A neutral N vacancy in NSc₂TiZn (space group P4/mmm) (30-atom cell) was studied in HSE, where its density of states within about 0.4 eV of the Fermi level equals 0.428 states/eV per atom.
A neutral Sr vacancy (3-fold site) in AgPd₂Sr₅ (space group Fmmm) (32-atom cell) was studied in r²SCAN, where its density of states within about 0.4 eV of the Fermi level equals 0.590 states/eV per atom.
Pd replacing Ni in Hf₂Ni₂Ti (space group C2/m) (1 in 14) was studied in HSEsol (remark: doubtful: the cells may differ in a second way, such as a distortion that only some of them made, so their differences needn't come from the stated change), where its density of states within about 0.4 eV of the Fermi level equals 0.749 states/eV per atom.
Within HISS, C₄O₃Ti₈ (space group C2/m) is found to have a density of states within about 0.4 eV of the Fermi level of 0.304 states/eV per atom.
Within GGA-PBEsol, a neutral Ba vacancy in Ag₆Ba₂Sr (space group P3̄1m) (27-atom cell) is found to have a density of states within about 0.4 eV of the Fermi level of 0.387 states/eV per atom.
In replacing Ag (10-fold site) in Ag₃Te₂ (space group P2) (1 in 18) was studied in vdW-DF-cx, where its density of states within about 0.4 eV of the Fermi level equals 0.421 states/eV per atom.
Within r²SCAN, Pb replacing In (6-fold site) in InSe (space group Pmmn) (1 in 12) is found to have a density of states within about 0.4 eV of the Fermi level of 0.151 states/eV per atom.
Within mBEEF, a neutral H interstitial in InO₄Pd₂ (space group I4₁/a) (28-atom cell) is found to have a density of states within about 0.4 eV of the Fermi level of 0.161 states/eV per atom.
Within HSE, Sb replacing Co in L21 Co₂FeSi (1 in 16) is found to have a density of states within about 0.4 eV of the Fermi level of 0.127 states/eV per atom, a spin polarisation near the Fermi level of 56.10 % and a largest spin moment on one atom of 3.404 μB.
Within GAM, Na replacing Ca (14-fold site) in As₃Ca₅ (space group P6₃/mcm) (1 in 20) is found to have a density of states within about 0.4 eV of the Fermi level of 0.279 states/eV per atom.
Within r²SCAN, a neutral Sc vacancy (5-fold site) in As₂Sc₇Te₂ (space group Imm2) (33-atom cell) (remark: doubtful: the average over energy may be far from the value at the Fermi level itself, and can even change the other way) is found to have a density of states within about 0.4 eV of the Fermi level of 0.869 states/eV per atom.
Within r²SCAN, Pd5AuIn4 (space group P4/mmm) is found to have a density of states within about 0.4 eV of the Fermi level of 0.311 states/eV per atom.
Within SG4, Al₇Cu (space group P4/mmm) (remark: doubtful) is found to have a density of states within about 0.4 eV of the Fermi level of 0.353 states/eV per atom.
Within r²SCAN, a neutral Mo interstitial in MnMo₆Te₆ (space group C2/m) (26-atom cell) (remark: not the ground state; doubtful) is found to have a density of states within about 0.4 eV of the Fermi level of 0.322 states/eV per atom, a spin polarisation near the Fermi level of 19.17 %, a net spin moment of the cell of 5.875 μB and a largest spin moment on one atom of 4.107 μB.
C₄Nb₃Ta₃W₂ (space group P3m1) was studied in HSE03, where its density of states within about 0.4 eV of the Fermi level equals 0.308 states/eV per atom.
La2Ni3IrSn4 (space group C222) was studied in HSE12s, where its density of states within about 0.4 eV of the Fermi level equals 0.498 states/eV per atom.
A neutral Ta vacancy in GaNi₆Ta (space group P4/mmm) (32-atom cell) was studied in optPBE-vdW, where its density of states within about 0.4 eV of the Fermi level equals 0.962 states/eV per atom, its spin polarisation near the Fermi level equals -6.49 %, its net spin moment of the cell equals 1.14 μB and its largest spin moment on one atom equals 0.070 μB.
Hg replacing Ga in AsBaGaRh₂ (space group I4mm) (1 in 5) was studied in GGA-PBEsol, where its density of states within about 0.4 eV of the Fermi level equals 0.342 states/eV per atom.
Within r²SCAN-L, rock-salt ScSe (space group Fm-3m) is found to have a density of states within about 0.4 eV of the Fermi level of 0.639 states/eV per atom.
Within SOGGA, Rh₉W₂Zn (space group P4/mmm) is found to have a density of states within about 0.4 eV of the Fermi level of 0.779 states/eV per atom.
Bi replacing Si (next to 4 Mo, 1 Si and 4 Ti) in Mo₃Si₄Ti₂ (space group P2₁/c) (1 in 16) was studied in vdW-DF2, where its density of states within about 0.4 eV of the Fermi level equals 0.751 states/eV per atom.
Si replacing P in AlGa₂N₂P (space group P6₃mc) (1 in 6) was studied in GGA-PBEsol, where its density of states within about 0.4 eV of the Fermi level equals 0.080 states/eV per atom.
Within GGA-PBEsol, a neutral Ba vacancy (13-fold site) in Ba₅Bi₂P (space group P1̄) (32-atom cell) is found to have a density of states within about 0.4 eV of the Fermi level of 0.447 states/eV per atom.
Within optPBE-vdW, Pd replacing Ni (site 2 of 2) in Al₄CuNi₂ (space group C2/m) (25% Pd) is found to have a density of states within about 0.4 eV of the Fermi level of 0.317 states/eV per atom.
Mo substituting for Al in β1-Cu3Al (space group Fm-3m) (1 in 8) was studied in r²SCAN+rVV10, where its density of states within about 0.4 eV of the Fermi level equals 0.339 states/eV per atom, its spin polarisation near the Fermi level equals -7.85 %, its net spin moment of the cell equals 2.549 μB and its largest spin moment on one atom equals 1.518 μB.
Within r²SCAN, KNa₂NiO₂ (space group I4/mmm) (remark: doubtful: the average over energy may be far from the value at the Fermi level itself, and can even change the other way) is found to have a density of states within about 0.4 eV of the Fermi level of 0.452 states/eV per atom.
Within LDA, a neutral La vacancy in LaMgSn (space group I4/mmm) (30-atom cell) (remark: doubtful: the average over energy may be far from the value at the Fermi level itself, and can even change the other way) is found to have a density of states within about 0.4 eV of the Fermi level of 0.555 states/eV per atom.
Ta substituting for Nb in NbIr2Rh (space group P4/mmm) (12.5% Ta) was studied in WC, where its density of states within about 0.4 eV of the Fermi level equals 0.475 states/eV per atom.
A neutral Zn-on-Sn antisite in CuPtSn₂Zn₃ (space group P6₃/mmc) (42-atom cell) was studied in GGA-PBEsol, where its density of states within about 0.4 eV of the Fermi level equals 0.261 states/eV per atom.
Hf2Ta4NbC7 (space group I4mm) was studied in TPSS, where its density of states within about 0.4 eV of the Fermi level equals 0.291 states/eV per atom.
Within HSE12s, B₃CoW₃ (space group Cmcm) is found to have a density of states within about 0.4 eV of the Fermi level of 0.303 states/eV per atom.
A neutral O vacancy (1-fold site) in SiBi3O7 (space group P63) (44-atom cell) was studied in LDA, where its density of states within about 0.4 eV of the Fermi level equals 0.383 states/eV per atom.